gas-phase dissociative electron attachment e⁻ + AlMe2(hmds) → AlMe(hmds) + CH3⁻, hmds: bis(trimethylsilyl)amido
functional: r²SCAN-D4//ωB97X-D3(BJ)
remark: not checked against measurements
Eth (thermochemical, 0 K): 3.44 eV

gas-phase dissociative ionization e⁻ + Nb(SiMe3)F4 → Nb(SiMe3)F3⁺ (rearranged) + F + 2 e⁻
functional: ωB97M-V//ωB97X-D3(BJ)
remark: not checked against measurements; a ground state's spin is unsure
Eth (thermochemical, 0 K): 12.25 eV

the gas-phase ion-pair formation e⁻ + RhCp(vtms)(CO) → RhCp(CO)⁻ + SiMe3(vinyl)⁺ + e⁻, vtms: vinyltrimethylsilane
functional: PBE0-D3(BJ)//ωB97X-D3(BJ)
remark: not checked against measurements
Eth (thermochemical, 0 K): 9.52 eV

gas-phase dissociative electron attachment e⁻ + WOF4(NHMe2) → WF4(NHMe2)⁻ (as loosely held pieces) + O
functional: B2GP-PLYP-D3(BJ)//ωB97X-D3(BJ)
remark: not checked against measurements
Eth (thermochemical, 0 K): 6.33 eV

gas-phase dissociative electron attachment e⁻ + SnEt2Cl → SnEt2 + Cl⁻
functional: CCSD(T)//ωB97X-D3(BJ)
remark: not checked against measurements
Eth (thermochemical, 0 K): -0.51 eV

gas-phase dissociative electron attachment e⁻ + GeCl2(PMe3) → GeCl2⁻ + PMe3
functional: CCSD(T)//ωB97X-D3(BJ)
remark: not checked against measurements
Eth (thermochemical, 0 K): -0.34 eV

the gas-phase dissociative electron attachment e⁻ + AsMe2(NEt2) → AsMe2 + NEt2⁻
functional: ωB97M-V//ωB97X-D3(BJ)
remark: not checked against measurements
Eth (thermochemical, 0 K): 1.69 eV

gas-phase ion-pair formation e⁻ + GaCl(NEt2) → Ga(NEt2)⁺ + Cl⁻ + e⁻
functional: CCSD(T)//ωB97X-D3(BJ)
remark: not checked against measurements
Eth (thermochemical, 0 K): 6.28 eV